Simulation summary

According to r²SCAN+D3(BJ), Sc5RuAl4 (P4/mmm, no. 123) has a D(E) averaged from about 0.2 eV below to about 0.2 eV above EF of 0.357 states/eV per atom.
At the LAK level, MgSc2In (P4/mmm, no. 123) shows a D(E) averaged from about 0.2 eV below to about 0.2 eV above EF of 0.746 states/eV per atom and a mean Fermi velocity ⟨vF⟩ of 3.092 10⁵ m/s.
According to r2SCAN, Zr2RuRh (Fm-3m, no. 225) has a D(E) averaged from about 0.2 eV below to about 0.2 eV above EF of 0.738 states/eV per atom, a mean Fermi velocity ⟨vF⟩ of 4.007 10⁵ m/s, a ħω_p (directional average) of 5.174 eV and a product of resistivity and electron mean free path, averaged over directions of 9.336 10⁻¹⁶ Ω m².
At the r2SCAN level, NiPdSn (I4/mmm, no. 139) shows a D(E) averaged from about 0.2 eV below to about 0.2 eV above EF of 0.637 states/eV per atom.
According to r2SCAN, Ir2NiAg2 (R-3m, no. 166) has a D(E) averaged from about 0.2 eV below to about 0.2 eV above EF of 0.865 states/eV per atom, a DOS spin polarization near EF of -23.25 % and a largest on-site spin moment of 0.602 Bohr magnetons.
At the PBEsol level, Ta3Mo5 (Im-3m, no. 229) shows a D(E) averaged from about 0.2 eV below to about 0.2 eV above EF of 0.498 states/eV per atom, a GH of 101.2 GPa, an aggregate Young's modulus Y (VRH) of 268.3 GPa, an elastic constant C11 of 442.9 GPa, an elastic constant C12 of 163.4 GPa and an elastic constant C44 of 81.37 GPa.
According to r2SCAN, Cu2Sn2As3Sb (C2, no. 5) has a D(E) averaged from about 0.2 eV below to about 0.2 eV above EF of 0.453 states/eV per atom, a GH of 15.36 GPa, an aggregate Young's modulus Y (VRH) of 42.66 GPa, a νH of 0.389, a longitudinal wave velocity of the polycrystalline aggregate of 3.789 km/s and a polycrystalline shear wave velocity of 1.616 km/s.
At the r2SCAN level, Zn5SSe2Te2 (I4mm, no. 107) shows a D(E) averaged from about 0.2 eV below to about 0.2 eV above EF of 0.149 states/eV per atom.
According to r²SCAN-L, Pt3Pd (Cmmm, no. 65) (same cell size and shape as Pt3Cu) has a D(E) averaged from about 0.2 eV below to about 0.2 eV above EF of 1.821 states/eV per atom and a mean Fermi velocity ⟨vF⟩ of 3.231 10⁵ m/s.
According to optB88-vdW, Ti2Pd2InGa (P-6m2) has a D(E) averaged from about 0.2 eV below to about 0.2 eV above EF of 0.727 states/eV per atom.
At the HSE06+D3(BJ) level, VS2 (R-3m) (-1.6% biaxial strain in the (0001) plane) shows a D(E) averaged from about 0.2 eV below to about 0.2 eV above EF of 0.475 states/eV per atom, a mean Fermi velocity ⟨vF⟩ of 4.839 10⁵ m/s, an E_strain of 80.55 meV atom⁻¹ and a ⟨σ∥⟩ (tension positive) of -4.106 GPa.
At the r2SCAN level, Ta2NbIr (P4/mmm, no. 123) shows a D(E) averaged from about 0.2 eV below to about 0.2 eV above EF of 0.633 states/eV per atom and a mean Fermi velocity ⟨vF⟩ of 4.536 10⁵ m/s.
According to r²SCAN+rVV10, Lu2N (P-3m1, no. 164) has a D(E) averaged from about 0.2 eV below to about 0.2 eV above EF of 0.867 states/eV per atom and a mean Fermi velocity ⟨vF⟩ of 2.839 10⁵ m/s.
According to r2SCAN, InGe (P4/mmm) has a D(E) averaged from about 0.2 eV below to about 0.2 eV above EF of 0.466 states/eV per atom and a mean Fermi velocity ⟨vF⟩ of 12.67 10⁵ m/s.
At the LDA level, Hf2Cu2Si2AsP (P4mm) shows a D(E) averaged from about 0.2 eV below to about 0.2 eV above EF of 0.176 states/eV per atom.
At the PBEsol level, MgScZr (P3m1, no. 156) shows a D(E) averaged from about 0.2 eV below to about 0.2 eV above EF of 1.148 states/eV per atom, a GH of 28.95 GPa, an aggregate Young's modulus Y (VRH) of 74.78 GPa, an elastic constant C11 of 104.9 GPa, an elastic constant C12 of 50.08 GPa and an elastic constant C13 of 22.79 GPa.
According to rev-vdW-DF2, Ta8Ir (I4/mmm, no. 139) (same cell size and shape as V8Ir) has a D(E) averaged from about 0.2 eV below to about 0.2 eV above EF of 0.514 states/eV per atom.
According to rSCAN, ordered W0.5Mo0.5Al (Pm, no. 6) (same cell size and shape as WMoNi2) has a D(E) averaged from about 0.2 eV below to about 0.2 eV above EF of 0.418 states/eV per atom.
According to r2SCAN, LaCu2Zn2 (I4/mmm, no. 139) ((110)-plane biaxial strain: +2%) has a D(E) averaged from about 0.2 eV below to about 0.2 eV above EF of 0.607 states/eV per atom, an E_strain of 1.137 meV atom⁻¹ and a ⟨σ∥⟩ (tension positive) of 0.558 GPa.
According to r²SCAN+rVV10, HfZr2Zn3 (P4/mmm, no. 123) has a D(E) averaged from about 0.2 eV below to about 0.2 eV above EF of 0.213 states/eV per atom.
According to PBEsol, HfGe2 (Fddd, no. 70) (same cell size and shape as TiGe2) has a D(E) averaged from about 0.2 eV below to about 0.2 eV above EF of 0.273 states/eV per atom.
At the r2SCAN level, alpha′-Ag3In (applied [001]–[110] shear of +1.12%) shows a D(E) averaged from about 0.2 eV below to about 0.2 eV above EF of 0.290 states/eV per atom, a mean Fermi velocity ⟨vF⟩ of 12.68 10⁵ m/s, an E_strain of -0.034 meV atom⁻¹ and a shearing stress of 0.111 GPa.
According to rSCAN, TaV2SiC4 (P3m1, no. 156) has a D(E) averaged from about 0.2 eV below to about 0.2 eV above EF of 0.586 states/eV per atom.
According to PBEsol, Nb3Sc2Zn (P4/mmm, no. 123) has a D(E) averaged from about 0.2 eV below to about 0.2 eV above EF of 1.051 states/eV per atom.